Crystal & Space group & System & Theory & Remark & Result \\
\hline
CrAu5 & Cmmm & -3.6% strain applied along the [010] axis & PBEsol & - & longest distance from Au to its first shell of neighbours 2.922 Å; mean transverse strain 1.720 % \\
Au7In2Ga2 & C2/m & at 5 GPa & PBEsol & - & longest distance from Au to its first shell of neighbours 2.891 Å; change in volume -4.360 % \\
Au8In2Bi & P-1 & - & r2SCAN & doubtful: two programs disagree under PBEsol & longest distance from Au to its first shell of neighbours 3.231 Å \\
SrAuSn2 & Cmcm & -1% uniaxial strain along [100] & r2SCAN & - & longest distance from Au to its first shell of neighbours 2.834 Å; mean transverse strain 0.266 % \\